We ran r²SCAN molecular dynamics on a PKA on the Ga sublattice of GaP (gallium(III) phosphide) (F-43m) (144-atom simulation box at 0 K, one trajectory at recoil energy 18.8 eV, 4 bonded P neighbours, knock-on along [-1 -0.72 0.65] at 11° to the direction towards one of them, P atom 2.3 Å forward along the recoil axis and 0.5 Å off it) and found that its number of gallium vacancies remaining is 0.00, its number of phosphorus vacancies remaining is 1, its final N_int + N_off-site + N_antisite is 2, its like-atom replacement count is 0.00 and its final PKA distance d_final from its starting site is 0.6 angstrom.
We ran r²SCAN molecular dynamics on a PKA on the Ga sublattice of GaSb (gallium antimonide) (F-43m) (primary knock-on atom with 4 bonds to Sb, initial kinetic energy 7.57 eV, directed along [-1 1 0.2], 43° from head-on with a bonded neighbor, aimed 0.6 Å wide of the Ga atom 4.3 Å ahead, one 144-atom simulation at 0 K) and found that its number of gallium vacancies remaining is 1, its number of antimony vacancies remaining is 0.00, its final N_int + N_off-site + N_antisite is 1, its like-atom replacement count is 0.00 and its final PKA distance d_final from its starting site is 5.2 angstrom.
When a recoiling O atom in InGaZnO4 (layered, Ga/Zn-ordered structure, axes b < a < c, bonded to 1 Ga and 3 In, 182-atom cell at 0 K, kicked about 3° off [-100], 28° from pointing at a bonded neighbour, on a line that passes 1.1 Å from the In atom 2.0 Å ahead, one trajectory after a recoil of 22.6 eV) is calculated with r²SCAN molecular dynamics, the number of gallium vacancies remaining is 0.00, the number of indium vacancies remaining is 0.00, the number of oxygen vacancies remaining is 1, the number of zinc vacancies remaining is 0.00, the final N_int + N_off-site + N_antisite is 3 and the like-atom replacement count is 0.00.